DD-PBE0 on HSE06 geometries run on hexagonal gallium nitride, Cd(Ga)–Mg(Ga) pair, charge 0, spin 1, about Cs symmetry, nucleus: Ga with 4 N at 1.93 to 1.96 Å, 5.2 Å from the atom with the most spin (remark: the isotropic part lacks core polarization) finished: ⁶⁹Ga isotropic hyperfine coupling = -37.8 MHz, dipolar hyperfine coupling T(⁶⁹Ga) (A∥ = A_iso + 2T) = 0.96 MHz
r²SCAN on HSE06 geometries run on monoclinic gallium oxide, C(O)–Zn(Ga) pair, charge 0, spin 1/2, on the Ga site with 4 O at a mean 1.84 Å and the O site with 3 Ga at a mean 1.87 Å, about C1 symmetry, nucleus: Ga with 4 O at 1.81 to 2.00 Å, 2.85 Å from the atom with the most spin (remark: the isotropic part lacks core polarization; in a test radical the isotropic part was over 25% off the all-electron value) finished: ⁶⁹Ga isotropic hyperfine coupling = 24.1 MHz, dipolar hyperfine coupling T(⁶⁹Ga) (A∥ = A_iso + 2T) = 1.55 MHz